First-principles data

Ra2SeF2 (I4/mmm) was studied in HSE06 hybrid DFT (remark: doubtful: it includes the strain energy of another functional's geometry), where its ΔEf equals -3.2 eV per atom. Ti2S (P63/mmc) was studied in BEEF-vdW, where its ΔEf equals -1.0 eV per atom. Within r²SCAN+D3(BJ), K2SnTeO6 (R3) (remark: doubtful: it includes the strain energy of another functional's geometry) is found to have a ΔEf of -1.7 eV per atom. Within MACE-MPA-0 (machine-learned potential), Ru3Co2Al5 (P2/m) is found to have a ΔEf of -0.6 eV per atom. Within PET-OMAD-S (machine-learned potential), In5Al2GaN8 (Cm) is found to have a ΔEf of -0.4 eV per atom. MgHgZn2S4 (I-42m) was studied in WC, where its ΔEf equals -0.8 eV per atom. Within MS1, Mo2GaC MAX phase (P63/mmc) is found to have a ΔEf of -0.1 eV per atom. KTlPbI4 (Cm) was studied in AM05, where its ΔEf equals -1.1 eV per atom. LiCaTeI (R3m) was studied in DFT (PBEsol), where its ΔEf equals -1.3 eV per atom. Within HSE06 hybrid DFT, CoSnCl4F2 (P-1) (remark: doubtful: it includes the strain energy of another functional's geometry) is found to have a ΔEf of -1.5 eV per atom. Hf2ZrNbN4 (P4mm) was studied in HSE06 hybrid DFT, where its ΔEf equals -1.6 eV per atom. P4SeS (P-1) was studied in r²SCAN+rVV10, where its ΔEf equals -0.1 eV per atom. Sr3Lu2O5Te (P4/mmm) was studied in DFT-LDA, where its ΔEf equals -3.1 eV per atom. Ga3AlNAs3 (Amm2) was studied in DFT (PBEsol), where its ΔEf equals -0.2 eV per atom. Within rev-vdW-DF2, Sn2Ge2Se3Te (Pm) is found to have a ΔEf of -0.3 eV per atom. Within r²SCAN+D3(BJ), YZrO2 (P4/mmm) is found to have a ΔEf of -2.8 eV per atom.